DFT results

According to PBEsol, the (10$\bar{1}$1) surface plane of rhombohedral Mg$_2$Rh$_3$Ge$_2$ (R$\bar{3}$m) (thickness t = 10.9 Å) has a work function Φ of 4.21 eV.

According to PET-MAD-S 1.6 (machine-learned potential), orthorhombic In$_2$AlGa$_2$P$_3$S$_3$ (Pmm2) has a transverse elastic wave velocity in the polycrystal of 2.623 km s⁻¹ and a Debye temperature from elastic constants of 304.8 K.

At the MS-B86bl level, an O-on-N substitution (site 1 of 5) in trigonal Hf$_7$ZrC$_3$N$_5$ (P3m1) (20% O substitution) shows an average DOS within approximately ±0.4 eV of the Fermi level of 0.264 states/eV per atom.

At the MS1 level, a neutral Nb vacancy in KAl2NbO6 (C2/c) (40-atom cell) shows a total magnetic moment per cell of 5 μB and a largest on-site spin moment of 0.855 μB.

At the PET-OMat-S (machine-learned potential) level, the (110) surface plane of tetragonal PtAu$_3$ (P4/mmm) (thickness t = 4.1 Å) shows an E$_{surf}$ of 1.14 J/m2.

According to r²SCAN, the (001) surface plane of tetragonal Ta$_2$WO$_6$ (P4$_2$/mnm) (thickness t = 16.9 Å) has an average nearest-neighbor distance of 1.972 Å, a height difference between the highest and lowest nuclei in the film of 15.28 Å and a minimum nearest-neighbour distance of 1.914 Å.

According to r2SCAN+D3(BJ)-ATM, a 2D form of rhombohedral YZnPS (R$\bar{3}$m) (1-layer) has a cleaving energy of 0.24 J/m2.

According to PBEsol, tetragonal LaZnGa$_3$ (I4mm) has an average DOS within approximately ±0.4 eV of the Fermi level of 0.269 states/eV per atom.

At the r2SCAN+D3(BJ) level, a sheet of YFBr2 (P63/mmc) (1 layer) shows an ionization energy of 7.86 eV.

At the HSE06 level, a neutral Zn interstitial in SrZnO2 (P3121) (36-atom cell, from the pure elements) (remark: doubtful: it includes the strain energy of another functional's geometry) shows a defect formation enthalpy ΔH$_f$ of 2.78 eV.

At the GW (G₀W₀@r2SCAN) level, a neutral Fe vacancy in monoclinic LiMgFeO$_3$ (C2) (periodic cell with 36 atoms) shows a calculated largest gap near E$_F$ of 1.766 eV and a calculated highest occupied to lowest unoccupied eigenvalue gap of 1.766 eV.

According to r²SCAN, triclinic Cs$_6$Sn$_2$Bi$_3$Sb$_3$ (P1) has a mass per unit volume of 5.124 g/cc, an average nearest-neighbor distance of 3.367 Å, an a-axis lattice constant of 8.887 Å, a b-axis length of 8.887 Å, a c of 9.838 Å and an avg. distance from Sb to its 2 NNs of 2.946 Å.

According to PBEsol, the (101) surface of Mg3IrAu2 (P4/mmm) (15.0 Å film) has a work function Φ of 4.04 eV.

At the HSE06 level, the (0001) surface plane of rhombohedral Au (gold) (R$\bar{3}$m) (thickness t = 21.4 Å) (remark: doubtful: it includes the strain energy of another functional's geometry) shows an E$_{surf}$ of 0.76 J/m2. In the lab, Au (Fm-3m) shows a mean surface energy of 1.41 J/m² (near melting point).

According to PBEsol, the (10-10) surface of Fe2Co3Ge (P-3m1) (6.9 Å film) has a work function Φ of 4.53 eV.

According to r2SCAN+rVV10, monoclinic VP$_4$ (vanadium tetraphosphide) (C2/m) has an average DOS within approximately ±0.2 eV of the Fermi level of 0.380 states/eV per atom.